compound; symmetry; system; measured; method; remark; result
trigonal Ca3 S2 Se1; P-3m1, No. 164; -; -; PBEsol; without LO-TO splitting; highest-frequency Γ mode without LO–TO splitting 306 cm-1
rhombohedral Al2 B2 Mg1 O7; R32, No. 155; -; -; r2SCAN; -; cell volume per atom 12 Å³ per atom
rhombohedral Ga3 Mo1 Zn3; R-3m, No. 166; -; -; PBEsol; -; formation energy -0.1 eV atom⁻¹
AlNbO4; P2/c; -1% biaxial strain in the (100) plane; -; PBEsol; without LO-TO splitting; highest-frequency Γ mode without LO–TO splitting 831 cm-1
rhombohedral Ca1 Si1 Zn2; R-3m, No. 166; -; -; BEEF-vdW; -; "near-Fermi-level density of states (DOS, window half-width ≈ 0.2 eV) 0.462 states/eV per atom; mean carrier speed at the Fermi energy 6.201 10⁵ m/s"
tetragonal ordered Pd4Te0.5S0.5; P-4, No. 81; (001) in-plane biaxial strain of -1.6%; -; PBEsol; -; cell volume per atom 15 Å³ per atom
trigonal B2 F2 O3 Pb1; P31m, No. 157; -; -; DD-PBE0+SOC; -; calculated VBM–CBM gap 7.4 eV
tetragonal ordered W0.5Mo0.5Pt2; P4/mmm, No. 123; uniaxially strained by +1.6% along [001]; -; PBEsol; -; cell volume per atom 15 Å³ per atom
cubic Co1 Pd7; Fm-3m, No. 225; -; -; EAM (force field); without LO-TO splitting; highest-frequency Γ mode without LO–TO splitting 230 cm-1
Pb2Cd2SeSTe2; Pm; -; -; LDA; -; lowest zone-center optical phonon frequency (negative if imaginary) 30.49 cm-1
tetragonal Ag2 Cl4 Zn1; I-42m, No. 121; -; -; PBEsol; -; bulk modulus 13 GPa
cubic Ag1 Al1 Sc1 Zn1; F-43m, No. 216; -; -; HSE06; -; "elastic modulus C44 60.71 GPa; νH 0.321; longitudinal sound velocity vl (polycrystalline) 4.912 km/s; S-wave velocity of the polycrystalline material 2.522 km/s; θD^el 325.8 K"
orthorhombic HgO; -; (001) in-plane biaxial strain of +1%; unstrained HgO (Pnma): band gap = 2.2 eV; GW (G0W0@r2SCAN); -; calculated VBM–CBM gap 2.7 eV
trigonal ordered WSe1.5Te0.5; P3m1, No. 156; +3% biaxial strain in (0001), no Poisson relaxation; -; rVV10; -; "elastic strain energy 23.16 meV atom⁻¹; average of the two in-plane principal stresses (tension taken as positive) 5.146 GPa"
trigonal Cs1 La1 O8 S2; P-3m1, No. 164; -; -; r2SCAN; -; ε(0) 7
orthorhombic Mg2 O1 S1; Cmmm, No. 65; -; -; PBE0; -; calculated VBM–CBM gap 4.0 eV
tetragonal Ba2 Cr1 O5 S1 Ta1; I4mm, No. 107; -; -; HSE06; not the ground state; cell volume per atom 15 Å³ per atom
orthorhombic Bi1 O4 Sb1; Cmc21, No. 36; -; -; AM05; -; mh* (harmonic average over directions) 1.741 m_e
SrMgS2O8; R-3; +1.5% biaxial strain in the (0001) plane; -; vdW-DF3-opt1; -; calculated VBM–CBM gap 6.1 eV
tetragonal scheelite BiVO4; -; -; -; GW (G0W0@PBEsol); -; calculated VBM–CBM gap 3.6 eV
orthorhombic Pt2 Sn1 Sr2; Immm, No. 71; -; -; PBEsol; -; "lowest zone-center optical phonon frequency (negative if imaginary) 76.37 cm-1; electron-phonon coupling parameter 0.467; electron mean free path (EMFP) at 300 K 5.884 nm"
cubic N4 Nb1 Ti3; Pm-3m, No. 221; -; -; vdW-DF-cx; doubtful: it includes the strain energy of another functional's geometry; formation energy -2.0 eV atom⁻¹
NiY2SiO6; R-3; -; -; TASK; -; magnetization M 0.2 μB per atom
trigonal Cd1 I6 Pb2; P-31m, No. 162; at a pressure of 6 GPa; -; HSE06+D3; -; calculated min. direct gap 2.837 eV